Calculated properties

Compound & System & Theory & Remark & Energy barrier for moving the defect-free domain wall over the same wall area [eV] \\
\hline
Li_Zn at the 180° (11-20) domain wall in wurtzite ZnO & the armchair inversion boundary, charge -1, one defect per 116 Å² of wall, wall moving held flat & LDA on r²SCAN+rVV10 geometries & not checked against measurements & 1.039 \\
S in place of N at the 180° domain wall on (10-10) in wurtzite AlN & the zigzag inversion boundary IDB*, charge +1, one defect per 93 Å² of wall, wall moving held flat & HSE06 on r²SCAN+rVV10 geometries & not checked against measurements & 3.071 \\
N substituting for O at the 180° domain wall on (010) in ferroelectric orthorhombic (Pca2_1) Hf0.5Zr0.5O2 & with the tetragonal pattern kept and the polar layers in register, cations ordered in planes that alternate along c, at -2% biaxial strain across the polar axis, charge -1, defect at (0.25, 0.75, 0.25) of the non-polar parent's cell, 3-fold O site, one defect per 53 Å² of wall, wall moving with oxygen staying in its cation tetrahedron & LDA on r²SCAN+rVV10 geometries & not checked against measurements & 0.204 \\
La_Hf + V_O complex at the (010)-plane 180° domain wall in Pca2₁ orthorhombic HfO2 & with the tetragonal pattern reversed and the polar layers in register, which is locally Pbca, charge +1, defect at (0, 0, 0) and (0.25, -0.25, 0.25) of the non-polar parent's cell, 3-fold O site, one defect per 53 Å² of wall, wall moving with oxygen crossing the cation plane & PBEsol on r²SCAN+rVV10 geometries & not checked against measurements & 0.806 \\
Al_Hf + V_O complex at the (010)-plane 180° domain wall in Pca2₁ orthorhombic HfO2 & with the tetragonal pattern reversed and the polar layers in register, which is locally Pbca, charge +1, defect at (0, 0, 0) and (0.25, -0.25, -0.25) of the non-polar parent's cell, 3-fold O site, one defect per 53 Å² of wall, wall moving with oxygen crossing the cation plane & HSE06 on r²SCAN+rVV10 geometries & not checked against measurements & 0.930 \\
Zn_Li defect at the (11-20) 180° domain wall in R3c LiNbO3 & the Y wall, charge +1, defect at (0.25, 0.25, 0.25) of the non-polar parent's rhombohedral cell, one defect per 82 Å² of wall & LDA on r²SCAN+rVV10 geometries & not checked against measurements & 0.141 \\
Sc in place of Al paired with O in place of N at the 180° domain wall on (21-30) in wurtzite AlN & an IDB* with a kink every 2½ cells, whose step moves those kinks, charge +1, defect at (0.333, 0.667, 0) and (-0.333, 0.333, 0) of the non-polar parent's cell, one defect per 82 Å² of wall & LDA on r²SCAN+rVV10 geometries & not checked against measurements & 0.976 \\
B substituting for Al paired with O substituting for N at the 180° domain wall on (10-10) in wurtzite AlN & the zigzag inversion boundary IDB*, charge +1, defect at (0.333, 0.667, 0) and (0.333, 0.667, -0.5) of the non-polar parent's cell, one defect per 93 Å² of wall, wall moving held flat & r²SCAN+rVV10 & not checked against measurements & 3.109 \\
Ge_Al at the 180° (11-20) domain wall in wurtzite AlN & the armchair inversion boundary, charge +1, one defect per 107 Å² of wall, wall moving held flat & r²SCAN+rVV10 & not checked against measurements & 2.042 \\
La substituting for Hf at the 180° domain wall on (010) in ferroelectric orthorhombic (Pca2_1) Hf0.5Zr0.5O2 & with the tetragonal pattern reversed and the polar layers in register, which is locally Pbca, cations ordered in planes that alternate along c, at +1% biaxial strain across the polar axis, charge -1, defect at (0, 0, 0) of the non-polar parent's cell, one defect per 53 Å² of wall, wall moving with oxygen crossing the cation plane & PBEsol on r²SCAN+rVV10 geometries & not checked against measurements & 0.762 \\
Y substituting for Hf at the 180° domain wall on (100) in ferroelectric orthorhombic (Pca2_1) HfO2 & with the tetragonal pattern reversed and the polar layers in register, charge -1, defect at (0, 0, 0) of the non-polar parent's cell, one defect per 51 Å² of wall, wall moving with oxygen crossing the cation plane & PBEsol on r²SCAN+rVV10 geometries & not checked against measurements & 0.103 \\
Al_Hf + V_O complex at the (100)-plane 180° domain wall in Pca2₁ orthorhombic Hf0.5Zr0.5O2 & with the tetragonal pattern reversed and the polar layers in register, cations ordered in planes that alternate along c, charge +1, defect at (0, 0, 0) and (0.25, -0.25, -0.25) of the non-polar parent's cell, 3-fold O site, one defect per 51 Å² of wall, wall moving with oxygen crossing the cation plane & PBEsol on r²SCAN+rVV10 geometries & not checked against measurements & 0.116 \\
V_O at the 180° (110) domain wall in orthorhombic Pca2_1 Hf0.5Zr0.5O2 & with the tetragonal pattern reversed and the polar layers in register, cations ordered in planes that alternate along c, charge +2, defect at (0.25, 0.25, 0.25) of the non-polar parent's cell, 4-fold O site, one defect per 74 Å² of wall, wall moving with oxygen crossing the cation plane & r²SCAN+rVV10 & not checked against measurements; depends on the cell's width & 0.245 \\
nitrogen vacancy point defect sitting on the 180° wall between polar domains, wall plane (21-30), in GaN with the wurtzite (B4) structure & an IDB* with a kink every 2½ cells, whose step moves those kinks, charge +1, one defect per 87 Å² of wall & r²SCAN on r²SCAN+rVV10 geometries & not checked against measurements & 1.135 \\
O in place of N at the 180° domain wall on (21-30) in wurtzite GaN & an IDB* with a kink every 2½ cells, whose step moves those kinks, charge +1, one defect per 87 Å² of wall & LDA on r²SCAN+rVV10 geometries & not checked against measurements & 1.146 \\
protonic defect bonded to O at the (100) 180° domain wall of ferroelectric orthorhombic ZrO2 (space group Pca2₁) & with the tetragonal pattern kept and the polar layers in register, charge +1, defect at (0.25, 0.75, 0.25) of the non-polar parent's cell, 3-fold O site, one defect per 51 Å² of wall, wall moving with oxygen staying in its cation tetrahedron & r²SCAN+rVV10 & not checked against measurements; depends on the cell's width & 0.171 \\
Nb substituting for Zr at the 180° domain wall on (010) in ferroelectric orthorhombic (Pca2_1) ZrO2 & with the tetragonal pattern reversed and the polar layers in register, which is locally Pbca, charge +1, defect at (0, 0, 0) of the non-polar parent's cell, one defect per 54 Å² of wall, wall moving with oxygen crossing the cation plane & r²SCAN+rVV10 & not checked against measurements & 0.656 \\
Y_Zr + V_O complex at the (010)-plane 180° domain wall in Pca2₁ orthorhombic ZrO2 & with the tetragonal pattern reversed and the polar layers in register, which is locally Pbca, charge +1, defect at (0, 0, 0) and (0.25, -0.25, -0.25) of the non-polar parent's cell, 3-fold O site, one defect per 54 Å² of wall, wall moving with oxygen crossing the cation plane & PBEsol on r²SCAN+rVV10 geometries & not checked against measurements & 0.650 \\
V_O at the 180° (100) domain wall in orthorhombic Pca2_1 HfO2 & with the tetragonal pattern kept and the polar layers in register, charge 0, defect at (0.25, 0.75, 0.25) of the non-polar parent's cell, 3-fold O site, one defect per 51 Å² of wall, wall moving with oxygen staying in its cation tetrahedron & LDA on r²SCAN+rVV10 geometries & not checked against measurements; depends on the cell's width & 0.316 \\
O in place of N at the 180° domain wall on (21-30) in wurtzite AlN & an IDB* with a kink every 2½ cells, whose step moves those kinks, at -2% biaxial strain across the polar axis, charge +1, one defect per 81 Å² of wall & HSE06 on r²SCAN+rVV10 geometries & not checked against measurements & 1.235 \\
Si in place of Hf paired with a vacancy of O at the 180° domain wall on (010) in polar orthorhombic (Pca21) HfO2 & with the tetragonal pattern reversed and the polar layers in register, which is locally Pbca, charge 0, defect at (0, 0, 0) and (0.25, -0.25, -0.25) of the non-polar parent's cell, 3-fold O site, one defect per 53 Å² of wall, wall moving with oxygen crossing the cation plane & HSE06 on r²SCAN+rVV10 geometries & not checked against measurements & 0.930 \\
Hf_Al at the 180° (21-30) domain wall in wurtzite AlN & an IDB* with a kink every 2½ cells, whose step moves those kinks, charge +1, one defect per 123 Å² of wall & PBEsol on r²SCAN+rVV10 geometries & not checked against measurements & 1.397 \\
Y substituting for Hf at the 180° domain wall on (010) in ferroelectric orthorhombic (Pca2_1) Hf0.5Zr0.5O2 & with the tetragonal pattern reversed and the polar layers in register, which is locally Pbca, cations ordered in planes that alternate along c, at +1% biaxial strain across the polar axis, charge -1, defect at (0, 0, 0) of the non-polar parent's cell, one defect per 53 Å² of wall, wall moving with oxygen crossing the cation plane & LDA on r²SCAN+rVV10 geometries & not checked against measurements & 0.783 \\
Mo_Nb defect at the (11-20) 180° domain wall in R3c LiNbO3 & the Y wall, charge +1, defect at (0.5, 0.5, 0.5) of the non-polar parent's rhombohedral cell, one defect per 82 Å² of wall & LDA on r²SCAN+rVV10 geometries & not checked against measurements & 0.141 \\